The C-Sc pair (C_N–Sc_Al) in wurtzite AlN (P6₃mc, #186) (charge 0, spin 1/2, about C3v symmetry, nucleus: N with 4 Al at 1.90 to 1.93 Å, 5.13 Å from the atom with the most spin) was studied in DD-PBE0 on HSE06 geometries, where its isotropic ¹⁴N hyperfine coupling a equals 0.35 MHz, its axial ¹⁴N hyperfine coupling b (A∥ = a + 2b) equals 0.22 MHz, its quadrupole coupling eQVzz/h of ¹⁴N equals 0.30 MHz and its net spin on the atom (in its Voronoi cell) equals 0.003 electrons.